- In-Ga-O in the amorphous phase (In:Ga at. ratio 1:2), Ga atom (bonded to 4 O; to 5 O without the defect; 2.32 Å from the defect) at an O vacancy (charge +2; the missing O was bonded to 2 In and 2 Ga; nearest metals Ga at 2.3 Å, In at 2.4 Å, Ga at 2.4 Å, In at 2.4 Å and Ga at 3.3 Å): LAK on r²SCAN geometries (remark: such values missed their lab check; a learned potential made the glass) ⁷¹Ga quadrupolar coupling constant C_Q -11.7 MHz
- Ga-Zn-O in the amorphous phase (Ga:Zn at. ratio 5:1), Ga atom (bonded to 4 O; 3.91 Å from the defect) (the lower in coupling of 2 such) at interstitial H (charge -1; as H on metal; nearest metals Ga at 1.6 Å, Ga at 1.7 Å, Ga at 2.8 Å, Ga at 3.0 Å and Ga at 3.1 Å): DFT (r2SCAN) (remark: such values missed their lab check; a learned potential made the glass; usually not the lowest form at this charge) ⁷¹Ga quadrupolar coupling constant C_Q 20.6 MHz, EFG tensor asymmetry 0.63
- amorphous In-Ga oxide (In:Ga = 1:5), Ga atom (bonded to 4 O; 3.38 Å from the defect) at an O vacancy (charge +2; the missing O was bonded to 1 In and 2 Ga; nearest metals Ga at 2.4 Å, Ga at 2.6 Å, In at 2.6 Å, In at 3.0 Å and Ga at 3.1 Å): HSE06 on r²SCAN geometries (remark: such values missed their lab check; a learned potential made the glass; includes a lasting rearrangement of the glass) ⁷¹Ga quadrupolar coupling constant C_Q -14.5 MHz
- In-Ga-Zn oxide (amorphous, 2:3:1 metal atomic ratio), Ga atom (bonded to 4 O; 2.46 Å from the defect) at interstitial H (charge +1; as a hydroxyl; nearest metals Ga at 2.5 Å, In at 2.7 Å, In at 2.9 Å, Zn at 3.1 Å and Ga at 3.1 Å): DFT (r2SCAN) (remark: such values missed their lab check; a learned potential made the glass) ⁷¹Ga quadrupolar coupling constant C_Q -25.1 MHz, EFG tensor asymmetry 0.66